Calculated properties

Calculations on n-type conduction in aluminum fluoride (AlF₃) (Pm3̄m) with HSE06 + SOC yield a Seebeck coefficient at 300 K (doping 1e+18 per cm³) of -418 μV/K, a Seebeck coefficient at 300 K (doping 1e+19 per cm³) of -226 μV/K and a Seebeck coefficient at 300 K (doping 1e+20 per cm³) of -75 μV/K. Calculations on p-type carriers in CdDyGa (P6̄2m) with DFT-HSE06 yield a Seebeck coefficient at 300 K (doping 1e+18 per cm³) of -11 μV/K, a Seebeck coefficient at 300 K (doping 1e+19 per cm³) of -11 μV/K, a Seebeck coefficient at 300 K (doping 1e+20 per cm³) of -12 μV/K and a Seebeck coefficient at 300 K (doping 1e+21 per cm³) of 20 μV/K. Calculations on p-type carriers in BF₅Mg (C2/c) with r2SCAN + SOC (remark: The holes are so heavy that they may hop rather than move in bands, which the calculation assumes) yield a Seebeck coefficient at 300 K (doping 1e+18 per cm³) of 849 μV/K, a Seebeck coefficient at 300 K (doping 1e+19 per cm³) of 650 μV/K, a Seebeck coefficient at 300 K (doping 1e+20 per cm³) of 452 μV/K and a Seebeck coefficient at 300 K (doping 1e+21 per cm³) of 252 μV/K. Calculations on n-type conduction in La₄O₇Pd (C2/m) with HSE06 + SOC yield a Seebeck coefficient at 300 K (doping 1e+18 per cm³) of -545 μV/K, a Seebeck coefficient at 300 K (doping 1e+19 per cm³) of -348 μV/K, a Seebeck coefficient at 300 K (doping 1e+20 per cm³) of -161 μV/K and a Seebeck coefficient at 300 K (doping 1e+21 per cm³) of -36 μV/K. Calculations on holes in LaTeF (P63/mmc) with HSE06 + SOC yield a Seebeck coefficient at 300 K (doping 1e+18 per cm³) of 394 μV/K, a Seebeck coefficient at 300 K (doping 1e+19 per cm³) of 206 μV/K, a Seebeck coefficient at 300 K (doping 1e+20 per cm³) of 74 μV/K and a Seebeck coefficient at 300 K (doping 1e+21 per cm³) of 38 μV/K. With HSE06 + SOC, we obtain for p-type carriers in 2H-molybdenum diselenide a Seebeck coefficient at 300 K (doping 1e+18 per cm³) of 472 μV/K, a Seebeck coefficient at 300 K (doping 1e+19 per cm³) of 277 μV/K, a Seebeck coefficient at 300 K (doping 1e+20 per cm³) of 115 μV/K and a Seebeck coefficient at 300 K (doping 1e+21 per cm³) of 45 μV/K. With HSE06 + SOC, we obtain for electrons in Hg2As3Br (C2/c) a Seebeck coefficient at 300 K (doping 1e+18 per cm³) of -435 μV/K, a Seebeck coefficient at 300 K (doping 1e+19 per cm³) of -243 μV/K, a Seebeck coefficient at 300 K (doping 1e+20 per cm³) of -98 μV/K and a Seebeck coefficient at 300 K (doping 1e+21 per cm³) of -27 μV/K. Calculations on p-type carriers in N₂SSr₄ (Cmcm) with r2SCAN + SOC (remark: The undoped crystal's own electrons and holes change the coefficient by 10 μV/K or more up to 10¹⁹ per cm³ at 900 K, and the second set's often at heavier doping and lower temperature too. Those values, of which some even have their sign reversed, hang on the gap, and on giving electrons and holes the same relaxation time. r2SCAN usually makes a gap too narrow. HSE06 gives these bands a gap of 1.32 eV) yield a Seebeck coefficient at 300 K (doping 1e+18 per cm³) of 555 μV/K, a Seebeck coefficient at 300 K (doping 1e+19 per cm³) of 358 μV/K, a Seebeck coefficient at 300 K (doping 1e+20 per cm³) of 173 μV/K and a Seebeck coefficient at 300 K (doping 1e+21 per cm³) of 64 μV/K.